Computed values

HSE06@PBE predicts that orthorhombic ordered Cd₀.₅Zn₀.₅F₂ [Cmmm, #65] has a computed band gap E_g of 5.31 eV.

HSE06@PBE predicts that K2NaAlF6 [Fm-3m] (+1.5% biaxial strain in the (111) plane, other dimensions held) has a computed band gap E_g of 8.87 eV.